crystal; space group; functional; result
Al2As3In5P4; No. 160; PET-OMAD-S (machine-learned potential); "stiffness matrix element C44 25.73 GPa; ν (Hill average) 0.295; empirically predicted hardness HV 4.523 GPa; longitudinal wave velocity of the polycrystalline aggregate 4.715 km s⁻¹; transverse acoustic velocity vT in polycrystalline form 2.545 km s⁻¹; Debye temperature ΘD from the average sound velocity 289.0 K"
Au2MgYZn2; No. 164; PET-OMat-S (machine-learned potential); "stiffness matrix element C44 26.65 GPa; ν (Hill average) 0.325; longitudinal wave velocity of the polycrystalline aggregate 3.609 km s⁻¹; transverse acoustic velocity vT in polycrystalline form 1.839 km s⁻¹; Debye temperature ΘD from the average sound velocity 228.6 K"
Au2TlY; No. 225; hybrid DFT (HSE06); "stiffness matrix element C44 34.21 GPa; ν (Hill average) 0.390"
AgIn2Sc3; No. 123; PET-OMat-S (machine-learned potential); "stiffness matrix element C44 56.20 GPa; ν (Hill average) 0.283; longitudinal wave velocity of the polycrystalline aggregate 4.409 km s⁻¹; transverse acoustic velocity vT in polycrystalline form 2.425 km s⁻¹; Debye temperature ΘD from the average sound velocity 287.7 K"
CuNiSr2; No. 160; MACE-MPA-0 (machine-learned potential); "stiffness matrix element C44 7.77 GPa; ν (Hill average) 0.286; longitudinal wave velocity of the polycrystalline aggregate 3.277 km s⁻¹; transverse acoustic velocity vT in polycrystalline form 1.793 km s⁻¹; Debye temperature ΘD from the average sound velocity 190.3 K"
Mo2Nb; No. 123; DFT (PBEsol); "stiffness matrix element C44 79.04 GPa; direction-averaged Drude plasma frequency 7.734 eV; intraband plasma frequency ωp (E ∥ ab) 7.870 eV; Drude plasma energy ħω_p along the c axis 7.455 eV; directionally averaged resistivity–mean free path product 7.225 10⁻¹⁶ Ω m²; (ρλ)_ab 7.073 10⁻¹⁶ Ω m²"
WMo2Al; P42/mmc; EAM (force field); "stiffness matrix element C44 92.63 GPa; ν (Hill average) 0.305; longitudinal wave velocity of the polycrystalline aggregate 6.192 km s⁻¹; transverse acoustic velocity vT in polycrystalline form 3.279 km s⁻¹; Debye temperature ΘD from the average sound velocity 428.2 K"
Sc4InSnC2; P-6m2; SevenNet-l3i5 (machine-learned potential); "stiffness matrix element C44 50.51 GPa; ν (Hill average) 0.268; longitudinal wave velocity of the polycrystalline aggregate 5.579 km s⁻¹; transverse acoustic velocity vT in polycrystalline form 3.141 km s⁻¹; Debye temperature ΘD from the average sound velocity 392.4 K"
In3GaAl2As6; P-4m2; PET-OMAD-S+D3(BJ) (machine-learned potential); "stiffness matrix element C44 37.83 GPa; ν (Hill average) 0.308; empirically predicted hardness HV 4.278 GPa; longitudinal wave velocity of the polycrystalline aggregate 4.454 km s⁻¹; transverse acoustic velocity vT in polycrystalline form 2.345 km s⁻¹; Debye temperature ΘD from the average sound velocity 268.2 K"
Hg2Se4TeZn3; No. 160; MACE-MPA-0 (machine-learned potential); "stiffness matrix element C44 14.50 GPa; ν (Hill average) 0.334; longitudinal wave velocity of the polycrystalline aggregate 3.323 km s⁻¹; transverse acoustic velocity vT in polycrystalline form 1.660 km s⁻¹; Debye temperature ΘD from the average sound velocity 183.2 K"
Ta3PdZn2; P4/mmm; PET-OMat-S (machine-learned potential); "stiffness matrix element C44 119.2 GPa; ν (Hill average) 0.309; longitudinal wave velocity of the polycrystalline aggregate 4.438 km s⁻¹; transverse acoustic velocity vT in polycrystalline form 2.334 km s⁻¹; Debye temperature ΘD from the average sound velocity 307.2 K"
Al3As4In3Sb2; No. 156; MACE-MPA-0 (machine-learned potential); "stiffness matrix element C44 19.95 GPa; ν (Hill average) 0.312; empirically predicted hardness HV 3.484 GPa; longitudinal wave velocity of the polycrystalline aggregate 4.243 km s⁻¹; transverse acoustic velocity vT in polycrystalline form 2.217 km s⁻¹; Debye temperature ΘD from the average sound velocity 241.6 K"